ZrN in #225, random distribution of W on the Zr sublattice, 12.0 per 100 lattice sites, or 24% of the Zr sites by PBEsol => atomic RMSD from ideal lattice sites 0.11 Å, peak principal strain w.r.t. the perfect crystal of equal volume, any cell, error up to 2 percentage points 0.4 %
3C-SiC in #216, pair made of a C vacancy and a P dopant on a Si site (V_C–P_Si), 3C polytype, charge +2, spin 1/2, about C3v symmetry, nucleus: C with 4 Si at 1.88 to 1.89 Å, 4.68 Å from the atom with the most spin, mean of 3 alike by r²SCAN on HSE06 geometries (remark: in a test radical the isotropic part was over 25% off the all-electron value) => ¹³C Fermi contact term a 6.26 MHz, axial component b of the carbon-13 hyperfine tensor (A∥ = a + 2b) 1.51 MHz